DFT results

* C18H15CrNO3 [P-1, no. 2]: r2SCAN+rVV10 shifted to the HSE06 gap onset of direct absorption at 1 per μm 4.00 eV, calculated onset above band gap 0.02 eV, onset of direct absorption at 10 per μm 4.13 eV, direct absorption at 589 nm 0.00 per μm, efficiency of an ideal solar cell 0.5 μm thick by direct absorption 0.0 %
* BrCl2NY2 [C2/m, no. 12]: r2SCAN+rVV10 shifted to the HSE06 gap onset of direct absorption at 1 per μm 3.48 eV, calculated onset above band gap 0.49 eV, onset of direct absorption at 10 per μm 4.34 eV, direct absorption at 589 nm 0.00 per μm, efficiency of an ideal solar cell 0.5 μm thick by direct absorption 0.9 %
* Na6P4O10·4H2O [P-1, no. 2]: r2SCAN shifted to the HSE06 gap onset of direct absorption at 1 per μm 4.96 eV, calculated onset above band gap 0.00 eV, onset of direct absorption at 10 per μm 5.00 eV, direct absorption at 589 nm 0.00 per μm, efficiency of an ideal solar cell 0.5 μm thick by direct absorption 0.0 %
* NaTlSO4 [P31c]: r2SCAN shifted to the HSE06 gap onset of direct absorption at 1 per μm 5.88 eV, calculated onset above band gap 0.26 eV, onset of direct absorption at 10 per μm 6.17 eV, direct absorption at 589 nm 0.00 per μm, efficiency of an ideal solar cell 0.5 μm thick by direct absorption 0.0 %
* Na2Li8U11W2O44 [P-1]: r2SCAN shifted to the HSE06 gap+SOC onset of direct absorption at 1 per μm 3.39 eV, calculated onset above band gap 0.45 eV, onset of direct absorption at 10 per μm 4.05 eV, direct absorption at 589 nm 0.00 per μm, efficiency of an ideal solar cell 0.5 μm thick by direct absorption 2.1 %
* O4RbSrTa [P21/m, no. 11]: r2SCAN shifted to the HSE06 gap onset of direct absorption at 1 per μm 5.97 eV, calculated onset above band gap 0.43 eV, onset of direct absorption at 10 per μm 7.18 eV, direct absorption at 589 nm 0.00 per μm, efficiency of an ideal solar cell 0.5 μm thick by direct absorption 0.0 %
* Ca3PbBr6Cl2 [C2/m]: r2SCAN shifted to the HSE06 gap+SOC onset of direct absorption at 1 per μm 4.00 eV, calculated onset above band gap 0.15 eV, onset of direct absorption at 10 per μm 4.14 eV, direct absorption at 589 nm 0.00 per μm, efficiency of an ideal solar cell 0.5 μm thick by direct absorption 0.0 %
* O10Si4SnZn [P4/ncc, no. 130]: r2SCAN shifted to the HSE06 gap onset of direct absorption at 1 per μm 4.21 eV, calculated onset above band gap 0.03 eV, onset of direct absorption at 10 per μm 4.30 eV, direct absorption at 589 nm 0.00 per μm, efficiency of an ideal solar cell 0.5 μm thick by direct absorption 0.0 %
* C14H15BrN2O [P21, no. 4]: r2SCAN+rVV10 shifted to the HSE06 gap onset of direct absorption at 1 per μm 5.05 eV, calculated onset above band gap 0.01 eV, onset of direct absorption at 10 per μm 5.25 eV, direct absorption at 589 nm 0.00 per μm, efficiency of an ideal solar cell 0.5 μm thick by direct absorption 0.0 %
* ordered Ge0.5Si0.5O2 [I-4, no. 82]: r2SCAN shifted to the HSE06 gap onset of direct absorption at 1 per μm 7.49 eV, calculated onset above band gap 0.68 eV, onset of direct absorption at 10 per μm 7.87 eV, direct absorption at 589 nm 0.00 per μm, efficiency of an ideal solar cell 0.5 μm thick by direct absorption 0.0 %
* BaBr6LaLi [P-31c, no. 163]: r2SCAN+rVV10 shifted to the HSE06 gap onset of direct absorption at 1 per μm 5.66 eV, calculated onset above band gap 0.09 eV, onset of direct absorption at 10 per μm 5.76 eV, direct absorption at 589 nm 0.00 per μm, efficiency of an ideal solar cell 0.5 μm thick by direct absorption 0.0 %
* O11P4Zn [P-1, no. 2]: r2SCAN shifted to the HSE06 gap onset of direct absorption at 1 per μm 7.87 eV, calculated onset above band gap 0.97 eV, onset of direct absorption at 10 per μm 8.94 eV, direct absorption at 589 nm 0.00 per μm, efficiency of an ideal solar cell 0.5 μm thick by direct absorption 0.0 %
* BaClCuO4P [P212121, no. 19]: r2SCAN shifted to the HSE06 gap onset of direct absorption at 1 per μm 3.53 eV, calculated onset above band gap 0.04 eV, onset of direct absorption at 10 per μm 4.53 eV, direct absorption at 589 nm 0.00 per μm, efficiency of an ideal solar cell 0.5 μm thick by direct absorption 1.0 %
* Mg2Na2O3 [P21/c, no. 14]: r2SCAN shifted to the HSE06 gap onset of direct absorption at 1 per μm 4.44 eV, calculated onset above band gap 0.23 eV, onset of direct absorption at 10 per μm 5.06 eV, direct absorption at 589 nm 0.00 per μm, efficiency of an ideal solar cell 0.5 μm thick by direct absorption 0.0 %
* F6MgPb [R-3, no. 148]: r2SCAN shifted to the HSE06 gap onset of direct absorption at 1 per μm 5.65 eV, calculated onset above band gap 0.20 eV, onset of direct absorption at 10 per μm 5.94 eV, direct absorption at 589 nm 0.00 per μm, efficiency of an ideal solar cell 0.5 μm thick by direct absorption 0.0 %
* Cl2I2K2Sr [I4/mmm, no. 139]: r2SCAN+rVV10 shifted to the HSE06 gap onset of direct absorption at 1 per μm 4.80 eV, calculated onset above band gap 0.04 eV, onset of direct absorption at 10 per μm 5.86 eV, direct absorption at 589 nm 0.00 per μm, efficiency of an ideal solar cell 0.5 μm thick by direct absorption 0.0 %
* B2Cl8KTl [R-3, no. 148]: r2SCAN shifted to the HSE06 gap+SOC onset of direct absorption at 1 per μm 5.96 eV, calculated onset above band gap 0.06 eV, onset of direct absorption at 10 per μm 5.98 eV, direct absorption at 589 nm 0.00 per μm, efficiency of an ideal solar cell 0.5 μm thick by direct absorption 0.0 %
* Cr2EuNaO8 [I-4m2, no. 119]: r2SCAN shifted to the HSE06 gap onset of direct absorption at 1 per μm 3.17 eV, calculated onset above band gap 0.04 eV, onset of direct absorption at 10 per μm 3.28 eV, direct absorption at 589 nm 0.00 per μm, efficiency of an ideal solar cell 0.5 μm thick by direct absorption 2.9 %
* C16H10Br2F4N6O2 [P-1, no. 2]: r2SCAN+rVV10 shifted to the HSE06 gap onset of direct absorption at 1 per μm 4.26 eV, calculated onset above band gap 0.28 eV, onset of direct absorption at 10 per μm 5.16 eV, direct absorption at 589 nm 0.00 per μm, efficiency of an ideal solar cell 0.5 μm thick by direct absorption 0.0 %
* Cl2F2InNa [P2/c, no. 13]: r2SCAN shifted to the HSE06 gap onset of direct absorption at 1 per μm 5.10 eV, calculated onset above band gap 0.13 eV, onset of direct absorption at 10 per μm 6.08 eV, direct absorption at 589 nm 0.00 per μm, efficiency of an ideal solar cell 0.5 μm thick by direct absorption 0.0 %
* AgB2F8Tl [R-3, no. 148]: r2SCAN shifted to the HSE06 gap onset of direct absorption at 1 per μm 6.68 eV, calculated onset above band gap 0.85 eV, onset of direct absorption at 10 per μm 7.81 eV, direct absorption at 589 nm 0.00 per μm, efficiency of an ideal solar cell 0.5 μm thick by direct absorption 0.0 %
* I7N2NaNd4 [Pna21, no. 33]: r2SCAN+rVV10 shifted to the HSE06 gap (remark: 4f levels left out) onset of direct absorption at 1 per μm 3.91 eV, calculated onset above band gap 0.32 eV, onset of direct absorption at 10 per μm 4.14 eV, direct absorption at 589 nm 0.00 per μm, efficiency of an ideal solar cell 0.5 μm thick by direct absorption 0.3 %
* CsLiZrCl6 [P-31c]: r2SCAN+rVV10 shifted to the HSE06 gap onset of direct absorption at 1 per μm 5.15 eV, calculated onset above band gap 0.03 eV, onset of direct absorption at 10 per μm 5.24 eV, direct absorption at 589 nm 0.00 per μm, efficiency of an ideal solar cell 0.5 μm thick by direct absorption 0.0 %
* ordered Cs0.2Rb0.8I [R-3m, no. 166]: r2SCAN+rVV10 shifted to the HSE06 gap onset of direct absorption at 1 per μm 4.94 eV, calculated onset above band gap 0.02 eV, onset of direct absorption at 10 per μm 5.62 eV, direct absorption at 589 nm 0.00 per μm, efficiency of an ideal solar cell 0.5 μm thick by direct absorption 0.0 %
* O4PRbSn [P21/m, no. 11]: r2SCAN shifted to the HSE06 gap onset of direct absorption at 1 per μm 4.76 eV, calculated onset above band gap 0.29 eV, onset of direct absorption at 10 per μm 4.77 eV, direct absorption at 589 nm 0.00 per μm, efficiency of an ideal solar cell 0.5 μm thick by direct absorption 0.0 %
* RbBaPS4 [Pnma]: r2SCAN+rVV10 shifted to the HSE06 gap onset of direct absorption at 1 per μm 3.93 eV, calculated onset above band gap 0.67 eV, onset of direct absorption at 10 per μm 4.77 eV, direct absorption at 589 nm 0.00 per μm, efficiency of an ideal solar cell 0.5 μm thick by direct absorption 0.3 %
* BH4Tl [Imm2, no. 44]: r2SCAN shifted to the HSE06 gap+SOC onset of direct absorption at 1 per μm 4.37 eV, calculated onset above band gap 0.44 eV, onset of direct absorption at 10 per μm 4.75 eV, direct absorption at 589 nm 0.00 per μm, efficiency of an ideal solar cell 0.5 μm thick by direct absorption 0.0 %
* Br6CsRb5 [C2/m, no. 12]: r2SCAN+rVV10 shifted to the HSE06 gap onset of direct absorption at 1 per μm 5.53 eV, calculated onset above band gap 0.02 eV, onset of direct absorption at 10 per μm 6.33 eV, direct absorption at 589 nm 0.00 per μm, efficiency of an ideal solar cell 0.5 μm thick by direct absorption 0.0 %
* LaGaPoO6 [P-31c]: r2SCAN shifted to the HSE06 gap onset of direct absorption at 1 per μm 3.71 eV, calculated onset above band gap 0.28 eV, onset of direct absorption at 10 per μm 3.95 eV, direct absorption at 589 nm 0.00 per μm, efficiency of an ideal solar cell 0.5 μm thick by direct absorption 0.6 %
* BaCl3Rb [R3c, no. 161]: r2SCAN+rVV10 shifted to the HSE06 gap onset of direct absorption at 1 per μm 6.55 eV, calculated onset above band gap 0.04 eV, onset of direct absorption at 10 per μm 7.30 eV, direct absorption at 589 nm 0.00 per μm, efficiency of an ideal solar cell 0.5 μm thick by direct absorption 0.0 %
* Ca2Mn3O8 [C2/m, no. 12]: r2SCAN+U shifted to the HSE06 gap onset of direct absorption at 1 per μm 3.78 eV, calculated onset above band gap 0.44 eV, onset of direct absorption at 10 per μm 4.12 eV, direct absorption at 589 nm 0.00 per μm, efficiency of an ideal solar cell 0.5 μm thick by direct absorption 0.7 %
* blödite (Na2Mg(SO4)2·4H2O): r2SCAN shifted to the HSE06 gap onset of direct absorption at 1 per μm 8.56 eV, calculated onset above band gap 1.27 eV, onset of direct absorption at 10 per μm 9.29 eV, direct absorption at 589 nm 0.00 per μm, efficiency of an ideal solar cell 0.5 μm thick by direct absorption 0.0 %